DFT results

Compound	Space group	Functional	D(EF) [per eV per atom]
Zn2PtCaGe	Imm2, #44	r²SCAN	0.43